According to HSE06 on r2SCAN+rVV10 geometries, the nonpolar orthorhombic Pbcn polymorph of HfO2 (on a (111) polar-phase template at +3% epitaxial strain, each phase in its own minimum-energy orientation) (remark: not checked against measurements) has a ΔE_HOMO relative to the polar Pca2_1 film, aligned at the anions of -0.33 eV and an E_CBM − E_CBM(polar Pca21 film), aligned at the anions of 0.06 eV. At the HSE06 on r2SCAN+rVV10 geometries level, antipolar orthorhombic (Pbca) HfO2 doped with 6.25 cat.% Al, charge-compensated by oxygen vacancies on 1.56% of the O sites (in-plane lattice fixed to the polar phase's (111) plane at -1% biaxial strain, most stable orientation of this phase, one Hf30Al2O63 special quasirandom structure) (remark: not checked against measurements) shows a ΔE_HOMO relative to the polar Pca2_1 film, aligned at the anions of 0.09 eV and an E_CBM − E_CBM(polar Pca21 film), aligned at the anions of -0.15 eV. According to HSE06 on r2SCAN+rVV10 geometries, polar orthorhombic (Pca21) HfO2 with Ce on 6.25% of the cation sites (in-plane lattice fixed to the polar phase's (001) plane at 0% biaxial strain, most stable orientation of this phase, one Hf30Ce2O64 special quasirandom structure) (remark: not checked against measurements) has a ΔE_HOMO relative to the polar Pca2_1 film, aligned at the anions of 0.00 eV and an E_CBM − E_CBM(polar Pca21 film), aligned at the anions of 0.00 eV. According to HSE06 on r2SCAN+rVV10 geometries, Hf0.5Zr0.5O2 with the monoclinic P21/c structure, Mg acceptors on 3.12% of the cation sublattice, O-site vacancies (1.56%) providing charge compensation (in-plane lattice fixed to the polar phase's (111) plane at +3% biaxial strain, most stable orientation of this phase, one Zr16Hf15MgO63 special quasirandom structure) (remark: not checked against measurements) has a ΔE_HOMO relative to the polar Pca2_1 film, aligned at the anions of -0.14 eV and an E_CBM − E_CBM(polar Pca21 film), aligned at the anions of -0.08 eV. According to HSE06 on r2SCAN+rVV10 geometries, Mg-doped polar orthorhombic HfO2 (Pca2₁) with Mg on 3.12% of cation sites and charge-compensating vacancies on 1.56% of O sites (in-plane lattice fixed to the polar phase's (001) plane at 0% biaxial strain, most stable orientation of this phase, one Hf31MgO63 special quasirandom structure) (remark: not checked against measurements) has a ΔE_HOMO relative to the polar Pca2_1 film, aligned at the anions of 0.00 eV and an E_CBM − E_CBM(polar Pca21 film), aligned at the anions of 0.00 eV. According to HSE06 on r2SCAN+rVV10 geometries, antipolar orthorhombic (Pbca) Hf0.5Zr0.5O2 doped with 6.25 cat.% Gd, charge-compensated by oxygen vacancies on 1.56% of the O sites (in-plane lattice fixed to the polar phase's (001) plane at -3% biaxial strain, most stable orientation of this phase, one Hf15Zr15Gd2O63 special quasirandom structure) (remark: not checked against measurements; 4f levels left out) has a ΔE_HOMO relative to the polar Pca2_1 film, aligned at the anions of -0.18 eV and an E_CBM − E_CBM(polar Pca21 film), aligned at the anions of -0.04 eV. At the HSE06 on r2SCAN+rVV10 geometries level, Ba-doped polar orthorhombic HfO2 (Pca2₁) with Ba on 3.12% of cation sites and charge-compensating vacancies on 1.56% of O sites (in-plane lattice fixed to the polar phase's (111) plane at -3% biaxial strain, most stable orientation of this phase, one Hf31BaO63 special quasirandom structure) (remark: not checked against measurements) shows a ΔE_HOMO relative to the polar Pca2_1 film, aligned at the anions of 0.00 eV and an E_CBM − E_CBM(polar Pca21 film), aligned at the anions of 0.00 eV. At the HSE06 on r2SCAN+rVV10 geometries level, tetragonal (P42/nmc) ZrO2 with Sc on 6.25% of the cation sites and compensating vacancies on 1.56% of the O sites (clamped to the polar phase's (111) plane at -2% biaxial strain, in its own lowest orientation, one quasi-random Zr30Sc2O63 cell) (remark: not checked against measurements) shows a ΔE_HOMO relative to the polar Pca2_1 film, aligned at the anions of -0.09 eV and an E_CBM − E_CBM(polar Pca21 film), aligned at the anions of 0.64 eV. According to HSE06 on r2SCAN+rVV10 geometries, Gd-doped polar orthorhombic ZrO2 (Pca2₁) with Gd on 6.25% of cation sites and charge-compensating vacancies on 1.56% of O sites (in-plane lattice fixed to the polar phase's (001) plane at -1% biaxial strain, most stable orientation of this phase, one Zr30Gd2O63 special quasirandom structure) (remark: not checked against measurements; 4f levels left out) has a ΔE_HOMO relative to the polar Pca2_1 film, aligned at the anions of 0.00 eV and an E_CBM − E_CBM(polar Pca21 film), aligned at the anions of 0.00 eV. According to HSE06 on r2SCAN+rVV10 geometries, m-phase Hf0.5Zr0.5O2 (P21/c) with a germanium content of 6.25% of all cations (in-plane lattice fixed to the polar phase's (001) plane at -3% biaxial strain, most stable orientation of this phase, one Hf15Zr15Ge2O64 special quasirandom structure) (remark: not checked against measurements) has a ΔE_HOMO relative to the polar Pca2_1 film, aligned at the anions of 0.06 eV and an E_CBM − E_CBM(polar Pca21 film), aligned at the anions of -0.16 eV. According to HSE06 on r2SCAN+rVV10 geometries, t-Hf0.5Zr0.5O2:Al (P42/nmc) with 6.25% Al on the cation sublattice and 1.56% charge-compensating V_O on the O sublattice (in-plane lattice fixed to the polar phase's (001) plane at -3% biaxial strain, most stable orientation of this phase, one Hf15Zr15Al2O63 special quasirandom structure) (remark: not checked against measurements; the tetragonal cell is distorted, and is tetragonal only on average) has a ΔE_HOMO relative to the polar Pca2_1 film, aligned at the anions of -0.22 eV and an E_CBM − E_CBM(polar Pca21 film), aligned at the anions of 0.09 eV. According to HSE06 on r2SCAN+rVV10 geometries, antipolar orthorhombic (Pbca) ZrO2 doped with 3.12 cat.% Ca, charge-compensated by oxygen vacancies on 1.56% of the O sites (in-plane lattice fixed to the polar phase's (111) plane at +3% biaxial strain, most stable orientation of this phase, one Zr31CaO63 special quasirandom structure) (remark: not checked against measurements) has a ΔE_HOMO relative to the polar Pca2_1 film, aligned at the anions of -0.03 eV and an E_CBM − E_CBM(polar Pca21 film), aligned at the anions of 0.06 eV.